Simulation summary

We ran DFT-PBEsol on the O_F defect (1-fold site) in palladium tetrafluoride (space group No. 43) (12.5% O doping) and found that its total magnetization of the cell is 1 μ_B and its highest spin moment of any atom is 0.804 μ_B. When In substituting for Hg in Cd3Hg2S3Se2 (space group C2) (1 in 6) is calculated with DFT-r2SCAN, the cell parameter a is 13.45 Å, the unit-cell parameter b is 6.015 Å, the c is 9.512 Å, the mean dopant-site bond length (CN = 4) is 2.539 Å and the relative change in volume per atom is 1.081 %.